Simulation summary

Within rev-vdW-DF2, c-[CH(SiH2)CHCHCHCH] adsorbed on CoSi2(111) with Si termination (remark: this method missed its lab check) is found to have a formation energy relative to SiH4(g), CH4(g) and H2(g) of 4.77 eV. Within optB88-vdW//rev-vdW-DF2, CH3CH2CH on Ru(10-11) (remark: the same calculation in rev-vdW-DF2 missed its lab check; some starts fell apart, so it may be short-lived) is found to have an energy of formation from CH4(g) and H2(g) of 1.30 eV. Within HSE06, interstitial hydrogen in amorphous InGaZnO4 quenched at 3 K/ps (average for 4 sites where 1 In and 2 Zn surround the hydroxyl oxygen, Fermi energy at the conduction band edge, chemical potential set by ½H2) (remark: a learned potential made the glass; not checked against measurements) is found to have a formation energy at charge +1 of -0.72 eV. MoO(N(CH3)2) adsorbed on Mo(111) was studied in RPBE//rev-vdW-DF2 (remark: the same calculation in rev-vdW-DF2 missed its lab check), where its E_form (ref. Mo(s), CH4(g), NH3(g), H2O(g), H2(g)) equals 0.33 eV. Within HSE06 (relaxed in HSE06), the Cl dopant at the O site of amorphous In-Ga-O with cation ratio In:Ga = 1:2 (O site originally coordinated by Ga (1.82 Å) and two In (2.10, 2.21 Å), EF at the CBM, referenced to ½Cl2 and ½O2) (remark: a learned potential made the glass; not checked against measurements; one site in one model; includes a lasting rearrangement of the glass) is found to have a formation energy at charge -1 of 2.51 eV. Within r2SCAN, F on O's site in amorphous Ga2O3 (mean over sites, Fermi level at the conduction band minimum, against ½F2 and ½O2) (remark: a learned potential made the glass; not checked against measurements) is found to have a formation energy at charge +1 of 0.13 eV and a formation energy at charge -1 of 0.57 eV. Within DD-PBE0, fluorine substituting for oxygen in amorphous indium gallium zinc oxide (In:Ga:Zn = 2:1:3) (O site originally coordinated by two Zn (1.88, 1.92 Å) and one In (2.04 Å), Fermi level at the CBM, referenced to ½F2 and ½O2) (remark: a learned potential made the glass; not checked against measurements; one site in one model) is found to have a formation energy at charge +1 of -0.75 eV and a formation energy at charge -1 of 0.05 eV. Within HSE06 (relaxed in HSE06), an interstitial O2 molecule in amorphous In-Ga-Zn oxide (In:Ga:Zn = 1:1:4) (at a site beside a void where it rests at charge 0 as a triplet O2 molecule, with O bonded to no metal, and O bonded to Zn at 2.38 Å, Fermi level at the conduction band minimum, against O2 gas) (remark: a learned potential made the glass; not checked against measurements, and a related check on crystals missed; without dispersion; one site in one model) is found to have a formation energy at charge 0 of 1.33 eV, a formation energy at charge -1 of 0.38 eV and a formation energy at charge -2 of -0.25 eV. COOH* on mixed Ru/Si-terminated RuSi(110) (CsCl structure) was studied in rev-vdW-DF2 (remark: this method missed its lab check), where its formation energy relative to H2O(g), CH4(g) and H2(g) equals 1.48 eV. amorphous indium gallium zinc oxide (In:Ga:Zn = 5:1:3 in atomic ratio) with interstitial fluorine (site of a twofold-coordinated fluoride anion at charge -1, F–In and F–Zn distances of 2.14 and 2.21 Å respectively, Fermi energy at the conduction band edge, with respect to ½F2) was studied in HSE06 (remark: a learned potential made the glass; not checked against measurements; one site in one model), where its formation energy at charge -1 equals -2.76 eV. Within r²SCAN+rVV10//rev-vdW-DF2, CoO(EtCp) adsorbed on Co(0001) (remark: the same calculation in rev-vdW-DF2 missed its lab check) is found to have an E_form using solid Co and CH4, H2O and H2 gases as references of 6.43 eV. vacant O site near the boundary between non-crystalline SiO2 and non-crystalline InGaZnO4 (model 2) (at a depth of 6.4 Å in amorphous InGaZnO4 from interface 2, with 2 Ga, 1 In and 1 Zn nearest neighbors, EF = E_VBM of a-InGaZnO4, relative to molecular O2) was studied in r2SCAN (remark: one site in one model; includes a wider rearrangement of the stack; not converged with the cell's size; a lower structure may be missing; not checked against measurements), where its formation energy of the defect with charge q = +2 equals -0.22 eV. Within r²SCAN+rVV10//rev-vdW-DF2, CHCHCHCCH(ads) on hex. MoSi2(10-11) (Si-term.) (remark: the same calculation in rev-vdW-DF2 missed its lab check) is found to have an energy of formation from CH4(g) and H2(g) of 5.62 eV. Within HISS, an interstitial H2O (molecular or as 2 OH) in a-In-Ga-Zn-O with In:Ga:Zn = 1:3:2 (at a site beside a void where it rests at charge 0 as two hydroxyls, with O bonded to Ga at 1.81 Å, Zn at 1.97 Å, and O bonded to Ga at 1.91 Å, Ga at 2.05 Å, Zn at 2.24 Å, Fermi level at the conduction band minimum, against water vapour) (remark: a learned potential made the glass; not checked against measurements, and a related check on crystals missed; without dispersion; one site in one model) is found to have a formation energy at charge 0 of -0.71 eV. oxygen vacancy in amorphous In–Ga–Zn–O (In:Ga:Zn = 2:1:1) (site mean, EF set to the CBM, μ = ½E(O2)) was studied in HSE06 (remark: a learned potential made the glass; not checked against measurements), where its formation energy at charge +2 equals 2.93 eV. an interstitial H2O (molecular or as 2 OH) in a-In-Ga-Zn-O with In:Ga:Zn = 1:3:6 (at a site beside a void where it rests at charge 0 as two hydroxyls, with O bonded to Ga at 1.86 Å, Ga at 1.90 Å, and O bonded to Zn at 1.97 Å, Zn at 2.04 Å, Zn at 2.07 Å, Fermi level at the conduction band minimum, against water vapour) was studied in HSE06 (remark: a learned potential made the glass; not checked against measurements, and a related check on crystals missed; without dispersion; one site in one model), where its formation energy at charge 0 equals -1.54 eV. CH3N(C)CH on W(110) was studied in RPBE//rev-vdW-DF2 (remark: the same calculation in rev-vdW-DF2 missed its lab check), where its formation energy relative to CH4(g), NH3(g) and H2(g) equals 3.73 eV. Within RPBE//rev-vdW-DF2, CNH2 adsorbed on Si-terminated Mo3Si(110) (remark: the same calculation in rev-vdW-DF2 missed its lab check) is found to have a formation energy relative to CH4(g), NH3(g) and H2(g) of 2.25 eV. Within rev-vdW-DF2, Pt(cyclo[C(CH2)CHCHCHCH])(CH3)3 adsorbed on Si-terminated PtSi(011) (axes b < a < c) (remark: this method missed its lab check; a pose with a barely broken bond is lower; some starts fell apart, so it may be short-lived) is found to have a formation energy, ΔE_form, using solid Pt, CH4 gas and H2 gas as references of 8.54 eV. Within HSE06, the Cl dopant at the O site of amorphous In-Zn-O with cation ratio In:Zn = 1:1 (oxygen position formerly bound to four indium atoms at 2.10, 2.14, 2.17 and 2.18 Å, Fermi level at the bottom of the conduction band, relative to half a molecule each of Cl2 and O2) (remark: a learned potential made the glass; not checked against measurements; one site in one model; includes a lasting rearrangement of the glass) is found to have a formation energy at charge -1 of 4.32 eV. TaCp(CO)2 adsorbed on N-terminated ε-TaN(10-11) was studied in RPBE//rev-vdW-DF2 (remark: the same calculation in rev-vdW-DF2 missed its lab check), where its E_form using solid Ta and CH4, H2O and H2 gases as references equals 7.59 eV. Within HISS, interstitial H near the interface of nitrided SiO2 on 4H-SiC(11-20) (1.5 Å into the 4H-SiC from interface 2, bonded to 1 N at charge +1, bonded to 2 Si at charge -1, Fermi level at the VBM of 4H-SiC, against H2 molecules) (remark: one site in one model; its depth differs with its charge; not checked against measurements) is found to have a formation energy of the defect with charge q = -1 of 4.75 eV. Within HISS, amorphous indium gallium zinc oxide (In:Ga:Zn = 3:1:2 in atomic ratio) with interstitial fluorine (site of a twofold-coordinated fluoride anion at charge -1, F–Ga and F–In distances of 1.99 and 2.28 Å respectively, Fermi energy at the conduction band edge, with respect to ½F2) (remark: a learned potential made the glass; not checked against measurements; one site in one model) is found to have a formation energy at charge -1 of -3.44 eV. Within r2SCAN, interstitial H near the interface of amorphous HfO2 on amorphous InGa3Zn2O8 (4.9 Å into the amorphous InGa3Zn2O8 from interface 1, bonded to 1 O at charge +1, bonded to 1 Ga + 1 Zn at charge -1, Fermi level at the VBM of amorphous InGa3Zn2O8, against H2 molecules) (remark: one site in one model; a charge may be bound only by the small cell; not checked against measurements) is found to have a formation energy of the defect with charge q = 0 of 2.25 eV. BI adsorbed on Cu(111) was studied in RPBE//rev-vdW-DF2 (remark: the same calculation in rev-vdW-DF2 missed its lab check), where its formation energy relative to BH3(g), HI(g) and H2(g) equals -0.67 eV. CH2CHCH2 adsorbed on O-precovered Ir(211) with 3.7 O atoms per nm² (A = 1.09 nm²) was studied in rev-vdW-DF2 (remark: this method missed its lab check on clean surfaces), where its energy of formation from CH4(g) and H2(g) equals 1.65 eV and its E_ads − E_ads(clean surface), positive if weaker equals 0.86 eV. Within HISS, interstitial H near the interface of amorphous Al2O3 on amorphous SiO2 (3.5 Å into the amorphous SiO2 from interface 2, bonded to 1 O at charge +1, bonded to 2 Al at charge -1, Fermi level at the VBM of amorphous Al2O3, against H2 molecules) (remark: one site in one model; not converged with the cell's size; its depth differs with its charge; not checked against measurements) is found to have a formation energy of the defect with charge q = +1 of -3.48 eV. CH3N(CH3)CH2CHN(CH3)CH3 adsorbed on Ni(111) was studied in RPBE//rev-vdW-DF2 (remark: the same calculation in rev-vdW-DF2 missed its lab check), where its formation energy relative to CH4(g), NH3(g) and H2(g) equals 8.02 eV. a peroxide O-O dimer (self-trapped holes, defect charge +2) in amorphous Ga-Zn-O (1:2 Ga:Zn) (on atoms within a few Å of an O site at the top of the valence band, originally bonded to Zn at 1.89 Å, Zn at 1.94 Å, Zn at 1.96 Å, Zn at 1.97 Å, Fermi level at the conduction band minimum, against the perfect film) was studied in DD-PBE0 (remark: a learned potential made the glass; not checked against measurements, and a related check on crystals missed; one site in one model), where its formation energy at charge +2 equals 5.96 eV. Within r²SCAN+rVV10//rev-vdW-DF2, the cyclic surface species cyclo[C(CHCH)CHCHCHCH] on the mixed aluminum/cobalt-terminated CoAl(110) face (remark: the same calculation in rev-vdW-DF2 missed its lab check; the slab's lower magnetic state isn't used) is found to have an energy of formation from CH4(g) and H2(g) of 7.31 eV. F on O's site in amorphous In-Ga-Zn oxide (In:Ga:Zn = 2:1:2) (at an O site originally bonded to Zn at 2.01 Å, In at 2.08 Å, In at 2.19 Å, In at 2.24 Å, Fermi level at the conduction band minimum, against ½F2 and ½O2) was studied in DD-PBE0 (remark: a learned potential made the glass; not checked against measurements; one site in one model; the ion has left its site, so it's more like an interstitial near a neutral vacancy), where its formation energy at charge -1 equals 0.13 eV. Within rev-vdW-DF2, CH3CCH3 on the Si-terminated (111) surface of C54-phase TiSi2 (remark: this method missed its lab check) is found to have an energy of formation from CH4(g) and H2(g) of 2.28 eV.